crystal, symmetry, system, functional, remark, result
W3MoSi8, "C2/m, no. 12", pressure: 10 GPa, DFT (PBEsol), -, unit-cell parameter a 12.23 angstrom; length of lattice vector b 3.158 angstrom; length of lattice vector c 8.359 angstrom; D_calc 9.383 g/cm3; mean NN distance 2.572 angstrom; shortest W–neighbor distance in the first coordination shell 2.576 angstrom
Sn2GeSiO8, "C2, no. 5", +3% [100] uniaxial strain, DFT (PBEsol), -, unit-cell parameter a 7.225 angstrom; length of lattice vector b 7.032 angstrom; length of lattice vector c 7.629 angstrom; D_calc 3.994 g/cm3; mean NN distance 1.740 angstrom; shortest O–neighbor distance in the first coordination shell 1.638 angstrom
Ge7Si3, "R3m, no. 160", +4.5% [0001] uniaxial strain, DFT (PBE), -, unit-cell parameter a 3.990 angstrom; length of lattice vector c 51.30 angstrom; D_calc 4.175 g/cm3; mean NN distance 2.463 angstrom; shortest Ge–neighbor distance in the first coordination shell 2.458 angstrom; distance from Ge to its farthest first-shell neighbor 2.577 angstrom
KFeSSe, Cc, +3.6% biaxial strain in the (001) plane, DFT (PBE), not the ground state, unit-cell parameter a 7.431 angstrom; length of lattice vector b 11.97 angstrom; length of lattice vector c 5.446 angstrom; D_calc 3.075 g/cm3; mean NN distance 2.502 angstrom; shortest Se–neighbor distance in the first coordination shell 2.335 angstrom
In2GaAlO4, P-31m, -, DFT (PBE), -, unit-cell parameter a 5.174 angstrom; length of lattice vector c 13.15 angstrom; D_calc 6.381 g/cm3; mean NN distance 2.047 angstrom; shortest In–neighbor distance in the first coordination shell 2.291 angstrom; distance from In to its farthest first-shell neighbor 2.294 angstrom
Nd2Co3Ge5, "Ibam, no. 72", -, DFT (PBE), -, unit-cell parameter a 9.810 angstrom; length of lattice vector b 11.85 angstrom; length of lattice vector c 5.903 angstrom
Al4P3As, "Amm2, no. 38", -, DFT (PBE), -, unit-cell parameter a 3.932 angstrom; length of lattice vector b 7.865 angstrom; length of lattice vector c 11.12 angstrom; D_calc 2.663 g/cm3; mean NN distance 2.395 angstrom; shortest Al–neighbor distance in the first coordination shell 2.380 angstrom
GeBi2SeTe3, "Imm2, no. 44", pressure: 3 GPa, DFT (r2SCAN), -, unit-cell parameter a 5.966 angstrom; length of lattice vector b 6.073 angstrom; length of lattice vector c 11.90 angstrom; D_calc 7.337 g/cm3; mean NN distance 2.811 angstrom; average Bi-site bond length (6 nearest neighbors) 3.045 angstrom